At the r²SCAN level, indium phosphide (InP) (F-43m) (under uniaxial strain perpendicular to (110), in-plane lattice parameters fixed) shows a length of the most stretched In–P bond at 0% tensile strain of 2.558 Å, a length of the most stretched In–P bond at 1.2% tensile strain of 2.572 Å, a length of the most stretched In–P bond at 3% tensile strain of 2.594 Å, a length of the most stretched In–P bond at 6% tensile strain of 2.634 Å, a length of the most stretched In–P bond at 9% tensile strain of 2.679 Å and a length of the most stretched In–P bond at 12% tensile strain of 2.728 Å.